First-principles data

We ran PET-MAD-S 1.6 (machine-learned potential) on spinel Ga2CdO4 (space group #227) (+2% uniaxial strain along [110], other dimensions held) and found that its strain energy is 3.779 meV atom⁻¹ and its applied uniaxial stress (σ > 0 for tension) is 5.286 GPa. We ran LDA on cubic WC (-1% biaxial strain in the (110) plane) and found that its theoretical Eg is 0.00 eV. As measured, unstrained WC (cubic, Fm-3m) has a band gap of 0 eV (a metal, no gap). We ran HSE06@PBE on an isolated sheet of GeBi2Se2Te2 and found that its theoretical Eg is 1.21 eV. We ran PBEsol on Cd3Na2Te4 (space group #215) (at 0.5 GPa) and found that its frequency of the lowest Γ-point optical mode (negative values denote imaginary frequencies) is 36.00 cm-1. We ran PBE on Ag3NaI4 (space group #215) (remark: without LO-TO splitting) and found that its highest Γ-point phonon frequency is 144 cm-1. When ordered TiS1.5Se0.5 (space group #156) is calculated with r2SCAN (remark: doubtful: it includes the strain energy of another functional's geometry), the formation enthalpy is -1.43 eV/atom. When Mn2ZnHgSb4 (space group P-3m1) is calculated with PBEsol (remark: not the ground state), the theoretical Eg is 0.00 eV. When Au2NaKRb4O2 (space group #123) (-4.5% biaxial strain in the (001) plane) is calculated with CHGNet 0.3.0 (machine-learned potential), the cell volume per atom is 29.9 Å3/atom. We ran r2SCAN on Hf2Pb3S7 (space group #139) and found that its theoretical direct band gap is 1.548 eV. We ran MACE-MPA-0 (machine-learned potential) on Ta2MoWSi8 (space group C222) and found that its B0 is 253 GPa. We ran PET-OMat-S (machine-learned potential) on SnZrSr2O6 (space group #38) (at 2 GPa) and found that its cell volume per atom is 14.0 Å3/atom. We ran LDA on argutite (GeO2) (+2% uniaxial strain along [001]) and found that its directionally averaged hole effective mass (harmonic mean) is 1.228 m0, its strain energy is 4.719 meV atom⁻¹ and its applied uniaxial stress (σ > 0 for tension) is 8.272 GPa.